{"compound": "a-InGaZnO4", "system": "O atom (bonded to 2 In and 1 Zn at 1.91 to 2.11 Å), defect-free, quenched sample 4", "method": "r²SCAN with semicore states", "remark": "such values missed their lab check; a learned potential made the glass", "quadrupole coupling C_Q of ¹⁷O [MHz]": 3.35}